Simulation summary

LaAgIn2 (space group I4/mmm) was studied in r2SCAN meta-GGA, where its 450 nm reflectance equals 58 %, its 550 nm reflectance equals 67 %, its 633 nm reflectance equals 68 % and its 650 nm reflectance equals 69 %.
Au3Pt2Pd4 (space group C2/m) was studied in r2SCAN meta-GGA, where its 450 nm reflectance equals 61 %, its 550 nm reflectance equals 66 %, its 633 nm reflectance equals 69 % and its 650 nm reflectance equals 70 %.
Within r2SCAN meta-GGA, Sc2AgAl (space group P4/mmm) is found to have a 450 nm reflectance of 48 %, a 550 nm reflectance of 53 %, a 633 nm reflectance of 61 % and a 650 nm reflectance of 61 %.
Ti2RhPd2 (space group Cmcm) was studied in r2SCAN meta-GGA, where its 450 nm reflectance equals 53 %, its 550 nm reflectance equals 49 %, its 633 nm reflectance equals 46 % and its 650 nm reflectance equals 46 %.
Within r²SCAN+rVV10, SnLa6P2Te3 (space group C2/m) is found to have a 450 nm reflectance of 32 %, a 550 nm reflectance of 29 %, a 633 nm reflectance of 24 % and a 650 nm reflectance of 24 %.
Ga3PdRh2Sc3 (space group P-62m) was studied in r2SCAN meta-GGA, where its 450 nm reflectance equals 51 %, its 550 nm reflectance equals 52 %, its 633 nm reflectance equals 49 % and its 650 nm reflectance equals 49 %.
Ir3Si (space group I4/mcm) was studied in r2SCAN meta-GGA, where its 450 nm reflectance equals 60 %, its 550 nm reflectance equals 56 %, its 633 nm reflectance equals 58 % and its 650 nm reflectance equals 57 %.
Within r2SCAN meta-GGA, Ga2Zn8Pt (space group C2/m) is found to have a 450 nm reflectance of 75 %, a 550 nm reflectance of 73 %, a 633 nm reflectance of 74 % and a 650 nm reflectance of 74 %.
Zn2NiCa2 (space group C2/m) was studied in r2SCAN meta-GGA, where its 450 nm reflectance equals 62 %, its 550 nm reflectance equals 61 %, its 633 nm reflectance equals 62 % and its 650 nm reflectance equals 62 %.
Y8NTe4S3 (space group R-3m) was studied in r2SCAN meta-GGA, where its 450 nm reflectance equals 27 %, its 550 nm reflectance equals 37 %, its 633 nm reflectance equals 43 % and its 650 nm reflectance equals 43 %.
ZnRu5Zr2Si2 (space group P4/mbm) was studied in r2SCAN meta-GGA, where its 450 nm reflectance equals 51 %, its 550 nm reflectance equals 51 %, its 633 nm reflectance equals 52 % and its 650 nm reflectance equals 52 %.
Within r2SCAN meta-GGA, Cu3Au2 (space group Immm) is found to have a 450 nm reflectance of 57 %, a 550 nm reflectance of 64 %, a 633 nm reflectance of 70 % and a 650 nm reflectance of 71 %.
Within r²SCAN+rVV10, GdI (space group R-3m) is found to have a 450 nm reflectance of 28 %, a 550 nm reflectance of 29 %, a 633 nm reflectance of 28 % and a 650 nm reflectance of 27 %.
Au4Zn2AlSn (space group R-3m) was studied in r2SCAN meta-GGA, where its 450 nm reflectance equals 78 %, its 550 nm reflectance equals 77 %, its 633 nm reflectance equals 80 % and its 650 nm reflectance equals 81 %.
Within r2SCAN meta-GGA, SmPdSb (space group P63/mmc) is found to have a 450 nm reflectance of 38 %, a 550 nm reflectance of 48 %, a 633 nm reflectance of 50 % and a 650 nm reflectance of 50 %.
WYB3 (space group P21/m) was studied in r2SCAN meta-GGA, where its 450 nm reflectance equals 46 %, its 550 nm reflectance equals 47 %, its 633 nm reflectance equals 49 % and its 650 nm reflectance equals 50 %.